We ran r²SCAN shifted to the HSE06 gap + spin-orbit coupling on Ba5Bi3F [I4/mcm, tetragonal] and found that its calculated onset–gap separation (E_onset − E_gap) is 0.12 eV, its direct optical absorption onset E_onset at 10 μm⁻¹ is 1.23 eV, its direct absorption coefficient at 589 nm is 32 per μm and its photovoltaic efficiency limit of a 0.5 μm film from direct optical transitions is 16.5 %.

We ran r²SCAN+U on MnZrSnO6 [P42nm] and found that its heat of formation is -2.5 eV/atom.